Simulation summary

RuCrP in Pnma, orthorhombic was studied in rSCAN, where its onset of strong absorption (10 per μm) equals 0.965 eV, its reflectance at 589 nm equals 55.29 %, its refractive index at 589 nm equals 4.810, its extinction coefficient at 589 nm equals 3.046, its refractive index at 193 nm equals 1.909 and its extinction coefficient at 193 nm equals 2.030.